Simulation summary

At the HSE06 level, the (101) surface of TaNb4Ga3 (I4/mcm) (9.1 Å film) shows an E_vac − EF of 4.15 eV.
At the PBEsol level, a (10-10)-oriented surface of hexagonal TaFeGe (P-62m, hexagonal) (10.7 Å thin film) shows an E_vac − EF of 4.26 eV.
At the r2SCAN level, a (001)-oriented surface of tetragonal Ta6Mo (I4/mmm, tetragonal) (11.5 Å thin film) shows an E_vac − EF of 3.83 eV.
According to r2SCAN+D4, an I_Te center (site 3 of 5) in a sheet of In2Ga4Te5Se (sublattice concentration 1/15) (remark: doubtful) has an E_vac − EF of 3.56 eV.
According to vdW-DF-cx, a (100)-oriented surface of MoSi2-type Au2Al (6.7 Å thin film) has an E_vac − EF of 4.33 eV.
At the PBEsol level, a (10-10) slab of Ti6CuTe2 (roughly 12 angstroms thick, using the ordered phase's crystallographic axes) (remark: doubtful: the cells may be in different spin or electronic states, so their differences needn't come from the stated change) shows an E_vac − EF of 3.76 eV.
At the r2SCAN level, a (11-20)-oriented surface of rhombohedral ordered In0.75Al0.25N (R-3m, rhombohedral) (8.0 Å thin film) shows an E_vac − EF of 4.51 eV.
At the PBEsol level, a (10-10)-oriented surface of hexagonal Y6Ga2Al (P-62m, hexagonal) (6.7 Å thin film) shows an E_vac − EF of 3.05 eV.
According to r2SCAN+rVV10, a (001)-oriented surface of monoclinic Cr2Rh3Pt4 (C2/m, monoclinic) (22.9 Å thin film) (remark: not the ground state; doubtful) has an E_vac − EF of 4.74 eV.
At the PBEsol level, a (11-20) slab of Ba2MgAu6Al (≈10-Å-thick layer with the outermost Au substituted by Ag, indices in the ordered crystal's lattice basis) shows an E_vac − EF of 3.83 eV.
According to PBEsol, the (010) surface of Y2PdGa2 (C2/m) (4.3 Å film) has an E_vac − EF of 3.70 eV.
According to HSE06, a (11-20) slab of Ta2Nb2C3 (≈8-Å-thick layer with the outermost Ta substituted by W, indices in the ordered crystal's lattice basis) has an E_vac − EF of 3.94 eV.
At the SG4 level, a (110) film of Mg3Zn2In (about 9 Å thick (on the ordered crystal's own axes)) shows an E_vac − EF of 3.71 eV.
According to HSE12s, a (100)-oriented surface of tetragonal Pt2CuIn (I4/mmm, tetragonal) (6.0 Å thin film) (remark: doubtful: the k-mesh, or the interpolation on it, may be too coarse) has an E_vac − EF of 4.74 eV.
At the HSE06 level, a (110)-oriented surface of tetragonal TiAu3Zn2 (P4/mmm, tetragonal) (6.5 Å thin film) shows an E_vac − EF of 4.46 eV.
According to SCAN+rVV10, the (001) surface of MgB4 (Pnma) (11.1 Å film) has an E_vac − EF of 3.73 eV.
According to r2SCAN, the (100) surface of Sn2HgBi2 (P4/mbm) (8.6 Å film) (remark: doubtful) has an E_vac − EF of 4.20 eV.
At the r2SCAN level, the (001) surface of Ti8Nb (I4/mmm) (4.0 Å film) shows an E_vac − EF of 4.12 eV.
In the lab, UB12 (Fm-3m) shows a work function of 2.89 eV (extrapolated to 0 K from linear high-temperature dependence). According to HISS, the (001) surface of UB12 (Fm-3m) (11.1 Å film) has an E_vac − EF of 5.11 eV.
At the AM05 level, a (010)-oriented surface of orthorhombic LaY2RhPd2Sn3 (Amm2, orthorhombic) (19.4 Å thin film) shows an E_vac − EF of 2.77 eV.
At the r2SCAN level, a (11-20) slab of BaRhCu2 (≈8-Å-thick layer with the outermost Cu substituted by Ni, indices in the ordered crystal's lattice basis) (remark: doubtful) shows an E_vac − EF of 3.13 eV.
At the HSE06 level, a (11-20)-oriented surface of rhombohedral Ba2AgCu (R3m, rhombohedral) (6.9 Å thin film) shows an E_vac − EF of 2.62 eV.
At the r2SCAN+rVV10 level, a (110)-oriented surface of cubic AuNiSb (F-43m, cubic) (4.2 Å thin film) shows an E_vac − EF of 4.77 eV.
At the HSE06 level, a (100)-oriented surface of tetragonal Ir2CoNi (I-4m2, tetragonal) (3.6 Å thin film) shows an E_vac − EF of 5.05 eV.